Compound  Space group  Case  Functional  Theoretical band-gap energy [eV]  experiment
La2Pd2Sn  P4/mbm, #127  -  HSE06 hybrid DFT  0.00  -
zincblende HgSe  F-43m, #216  strained +1.5% in shear between [001] and [110]  r2SCAN meta-GGA  0.00  unstrained HgSe (F-43m): band gap = 0.0 eV (zero-gap material)
BaAuAlF6  P312, #149  at 1.5 GPa  DSH  6.42  -
Ba2CoZnN  P4/mmm, #123  -  PBEsol+DMFT  0.00  -
NICl6  P-421m  -  r2SCAN+D3(BJ)  1.57  -
BaMg2O3  Immm, #71  -  SCAN0  5.79  -
TiSn2Pt2Se10  C2/m, #12  at 1.5 GPa  rev-vdW-DF2  0.00  -
BeZnSeTe  Pmm2, #25  (010) plane strained biaxially by -3%, remaining dimensions unchanged  GW (G0W0 from HSE06)  2.51  -